With MACE-MPA-0 (machine-learned potential), we obtain for a neutral Ga monovacancy in ordered Mg0.5Cd0.5Ga2O4 in F-43m, No. 216 (vs. pure elements, 28 atoms/cell) an energy of formation of 8.78 eV.

Calculations on a neutral Ga monovacancy in L12 Ga3Lu (Ga-rich case, periodic cell with 32 atoms) with MACE-MPA-0 (machine-learned potential) yield an energy of formation of 1.05 eV.

With r²SCAN, we obtain for a neutral lattice vacancy in diamond cubic silicon in Fd-3m, No. 227 (vs. pure elements, 32 atoms/cell) (remark: doubtful: it includes the strain energy of another functional's geometry) an energy of formation of 4.15 eV. Experiment gives Si (Fd-3m) a vacancy formation energy of 3.85 eV (neutral vacancy).

Calculations on a neutral Hf vacancy in HfZrTiN3 in Imm2 (30-atom cell, from the pure elements) with SevenNet-0 (machine-learned potential) yield an energy of formation of 3.28 eV.

With r²SCAN, we obtain for neutral antisite Al on the Ga sublattice in ordered Ga0.5Al1.5O3 in R3, No. 146 (vs. pure elements, 40 atoms/cell) (remark: doubtful: it includes the strain energy of another functional's geometry) an energy of formation of -3.25 eV.

With r²SCAN, we obtain for neutral antisite N on the Sc sublattice (site 2 of 2) in N5Sc3Y2 in C2/m, No. 12 (vs. pure elements, 30 atoms/cell) an energy of formation of 9.16 eV.

Calculations on the neutral Na self-interstitial in C2Na2Pd in P-3m1, No. 164 (vs. pure elements, 30 atoms/cell) with GGA-PBE (remark: doubtful: it includes the strain energy of another functional's geometry) yield an energy of formation of 0.21 eV.

Calculations on a neutral S monovacancy in C2Nb4PS in P-6m2, No. 187 ((0001) biaxial strain ε = +2.4%, 32-atom cell, relative to the pure elements) with LDA (remark: doubtful: it includes the strain energy of another functional's geometry) yield an energy of formation of 3.50 eV.